DFT results

* cleavage of the Sc–O bond by aqueous HF₂⁻ in the Sc(OH)F(H₂O)-OSc(OH)₂(H₂O) cluster model of Sc₂O₃, explicit solvation by 3 further H2O, 1 mol dm⁻³ etchant, mechanism in which the metal first coordinates the new ligand: r2SCAN-D4/SMD//B3LYP-D4 (remark: this method missed its lab check; the metal has fewer neighbors than in many solids, so may react far more easily than its film; the metal may hold too few waters; ωB97M-V's barriers on metals are below measured ones; forms with a further bridge, which can be much lower, were left out) overall free-energy barrier ΔG‡ (25 °C, largest climb from the reactants or any earlier minimum) 47.0 kJ/mol, log10 of the per-bond transition state theory rate in s⁻¹ at 25 °C in 1 M etchant 4.6
* H₂O adsorbed on the (100) facet of RuAl with Al as the terminating layer: r2SCAN+rVV10//rev-vdW-DF2 (remark: the same calculation in rev-vdW-DF2 missed its lab check) adsorption energy, with more negative values meaning stronger binding -0.69 eV
* bare Mo(110) substrate, ordered monolayer of the amine C6H7N (R-NH2 → RNH2*, R = phenyl), molecular coverage 4.77 nm⁻², 2 per periodic cell: rev-vdW-DF2 (remark: not checked against measurements) reaction energy per molecule relative to the uncoated surface and gas-phase molecules (negative = favorable) -1.05 eV, SAM formation energy per area vs the unfunctionalized surface and gas-phase precursor (favorable when negative) -5.0 eV/nm², work function Φ of the uncoated substrate 4.84 eV
* InGaZnO₄ in the amorphous state, O atom (bonded to 4 In; 2.92 Å from the defect) at an O vacancy holding two H (charge 0; as two H on metals; the missing O was bonded to 3 In and 1 Zn; nearest metals In at 2.1 Å, In at 2.3 Å, Zn at 2.3 Å, In at 2.4 Å and Zn at 2.9 Å): HSE06 on r2SCAN geometries (remark: such values missed their lab check; a learned potential made the glass; includes a lasting rearrangement of the glass) electric quadrupole coupling constant C_Q of the O-17 nucleus 2.70 MHz
* hafnon (hafnium silicate), complex formed by H in an interstitial position and a Hf vacancy defect, charge 0, spin 1/2, about C1 symmetry, nucleus: Hf with 8 O at 2.11 to 2.26 Å, 4.59 Å from the atom with the most spin: PBEsol on HSE06 geometries (remark: this charge is never the stable one) net spin within the atom's Voronoi cell -0.001 electrons
* gaseous Li(allyl)⁻, doublet, anion of: (allyl)lithium: ωB97X-D3(BJ) (remark: more diffuse functions might bind the anion more) shortest centre–ligand Li–C bond distance 2.094 Å, max. central atom-ligand distance d(Li-C) 2.168 Å
* GaSb in F-43m, Mn on Ga's site at the intrinsic stacking fault on (111), charge -1: r2SCAN (remark: not checked against measurements) dopant segregation energy at the site closest to the fault plane, taken from the side of the polar fault with the lower dopant energy, negative values meaning segregation is favored -0.014 eV
* ZnEt2 adsorbed on bare In0.5Ga0.5As(110), molecular adsorption, coverage 0.51 nm⁻²: r2SCAN+rVV10 (remark: the alloy is an ordered stand-in) surface distortion energy 0.67 eV, adsorbate preparation energy 2.32 eV, adsorbate-slab interaction energy, excluding deformation energies -4.17 eV, nonlocal vdW term of the adsorption energy -0.46 eV